DFT results

Calculations on the aqueous cleavage of the Sn-O bond of Sn(CH3)(OH)2-OSn(OH)2CH3 (a cluster model of a tin-oxo resist) by H2PO4⁻ (3 further explicit waters, etchant at 1 mol/L, a path on which the metal first binds the new group) with r²SCAN-D4/SMD//B3LYP-D4 (remark: this method missed its lab check; the metal has fewer neighbors than in many solids, so may react far more easily than its film; the metal may hold too few waters; ωB97M-V's barriers on metals are below measured ones; forms with a further bridge, which can be much lower, were left out) yield a ΔG‡ at 25 °C (maximum rise in G from the reactants or any prior minimum) of 43.0 kJ/mol and a log10 of the per-bond transition state theory rate in s⁻¹ at 25 °C in 1 M etchant of 5.3.
Calculations on H interstitial in 3:1:1 (In:Ga:Zn) amorphous In-Ga-Zn oxide (168-atom model no. 3) with HSE06 hybrid DFT (remark: a learned potential made the glass; the activation energy is too high, to judge by measurements; corrected for the glass's own relaxation) yield a long-range migration barrier from the lowest-energy site, charge state +1 of 1.42 eV.
Calculations on the reaction Si-H* + HfCl4 → Si-HfCl3* + HCl (ligand exchange on a hydrogen-ended surface) on Si(110) with each top-layer Si atom bearing one H (periodic surface cell, 1.25 nm²) with r²SCAN+rVV10 (remark: not checked against measurements) yield an activation barrier relative to the adsorbed state of 2.10 eV, an energy of the transition state above the separated reactants of 1.73 eV, an energy barrier of the reverse surface reaction, from adsorbed products of 0.32 eV and an overall activation energy, largest rise from any state to a later one, with desorption included of 2.10 eV.
Calculations on the reaction Hf-N + NH3 → Hf-NH2 + H-N of one molecule with one Hf-N bond in Hf2Si2O5N2 in non-crystalline form (at one bond of length 2.06 Å chosen for a low saddle-point energy, nearest neighbours 3 O and 2 N for the attacked Hf and 4 Hf for the leaving N (at 94°, 103° and 136° relative to the bond)) with r²SCAN on r²SCAN+rVV10 geometries (remark: not checked against measurements; a learned potential made the glass; the search is unsure in glasses with a metal) yield an initial-state energy (molecule next to the bond) referenced to the free gas and the bare glass of -1.14 eV.
With scalar-relativistic MP2, we obtain for an isolated pair of neutral Na and Ir atoms (lowest electronic state found, relative to the separate atoms) (remark: not checked against measurements; lacks spin-orbit coupling, which matters here) an E_int at R = 0.9 Å of 155.7 eV, an E_int at R = 1 Å of 97.88 eV, an E_int at R = 1.1 Å of 61.17 eV, an E_int at R = 1.2 Å of 38.09 eV, an E_int at R = 1.3 Å of 23.81 eV and an E_int at R = 1.4 Å of 15.07 eV.
With HSE06 hybrid DFT, we obtain for Sb_{Si} in α-quartz SiO2 (net spin moment: 0 μB for charge +1, 1 μB for charge 0) a transition level ε(+1/0) measured from the VBM of 3.66 eV and a donor ionization energy (+1/0) of 4.17 eV.
With ωB97M-V//ωB97X-D3(BJ), we obtain for the gas-phase dissociative ionization e⁻ + B(CF3) → B + CF3⁺ + 2 e⁻ (remark: not checked against measurements) a reaction threshold energy from thermochemistry at 0 K of 12.37 eV.
With TASK, we obtain for O vacancy with added N near the amorphous Al2O3/amorphous InGaZn4O7 interface (d_int = 0.2 Å (in a-InGaZn4O7, from interface #2)) (remark: one site in one model; a metastable level in HSE06; the glass itself may hold the carrier; includes a wider rearrangement of the stack; the same calculation in HSE06 missed its lab check) an Et − Ev (+3/+2), a-InGaZn4O7 of 1.82 eV.